First-principles data

| formula | space group | system | functional | remark | result |
|---|---|---|---|---|---|
| 4H-SiC | - | copper incorporated on the silicon sublattice (Cu_Si), 4H polytype, charge 0, spin 3/2, on the hexagonal site of Si, about C3v symmetry, nucleus: C with 3 Si at 1.86 Å and 1 Cu at 2.02 Å, 2.02 Å from the atom with the most spin | HSE | - | A_iso(¹³C) 22.8 MHz; axial component b of the carbon-13 hyperfine tensor (A∥ = a + 2b) 11.4 MHz; ∫(ρ↑ − ρ↓) dV over the atom's Voronoi cell 0.399 electrons; Ns↑ − Ns↓ in the atom's PAW sphere 0.017 electrons; l = 1 component of the spin population in the atom's PAW sphere 0.212 electrons |
| cubic diamond (C) | - | interstitial nitrogen atom (N_i), charge 0, spin 1/2, about C2v symmetry, nucleus: C with 4 C at 1.42 to 1.58 Å, 1.42 Å from the atom with the most spin, mean of 2 alike | HSE | - | A_iso(¹³C) -26.2 MHz; axial component b of the carbon-13 hyperfine tensor (A∥ = a + 2b) -1.41 MHz; ∫(ρ↑ − ρ↓) dV over the atom's Voronoi cell -0.003 electrons; Ns↑ − Ns↓ in the atom's PAW sphere -0.004 electrons; l = 1 component of the spin population in the atom's PAW sphere -0.018 electrons |
| diamond cubic Si | #227 | indium at a substitutional site neighboring an interstitial carbon atom (In_Si–C_i), charge 0, spin 1/2, about Cs symmetry, nucleus: C with 3 Si at 1.80 to 1.83 Å, part of the defect and with the most spin | HSE | sensitive to the k-mesh; rough, as it's sensitive to the k-mesh | A_iso(¹³C) 56.5 MHz; axial component b of the carbon-13 hyperfine tensor (A∥ = a + 2b) 49.0 MHz |
| alpha-quartz SiO2 | - | carbon incorporated on the oxygen sublattice (C_O), charge +1, spin 1/2, about C1 symmetry, nucleus: C with 1 O at 1.38 Å and 2 Si at 1.84 to 1.85 Å, part of the defect and with the most spin | DD-PBE0 on HSE06 geometries | this charge is never the stable one | A_iso(¹³C) 126 MHz; axial component b of the carbon-13 hyperfine tensor (A∥ = a + 2b) 69.0 MHz; ∫(ρ↑ − ρ↓) dV over the atom's Voronoi cell 0.747 electrons |
| monoclinic ZrO2 | #14 | interstitial carbon atom (C_i), charge -1, spin 1/2, about C1 symmetry, nucleus: C with 1 O at 1.40 Å and 3 Zr at 2.19 to 2.47 Å, part of the defect and with the most spin | r²SCAN on HSE06 geometries | this charge is never the stable one; in a test radical the isotropic part was over 25% off the all-electron value | A_iso(¹³C) 87.6 MHz; axial component b of the carbon-13 hyperfine tensor (A∥ = a + 2b) 55.2 MHz |